When an atomically thin sheet of InSbTe₂Se is calculated with MACE-MPA-0 (machine-learned potential), the energy of formation is -0.26 eV/atom.